First-principles data

| crystal | case | method | remark | shortest Ni–X distance (X = any atom) [Å] |
|---|---|---|---|---|
| an extra Ni atom in amorphous MgAl2O4 | charge -1, mean over cells' lowest sites | r2SCAN | this method missed its lab check; a learned potential made the glass | 2.09 |
| an extra Ni atom in amorphous SiOₓ with x = 1.75 | charge -1, mean over cells' lowest sites | r2SCAN | this method missed its lab check; the glass is a bond-switching model | 1.90 |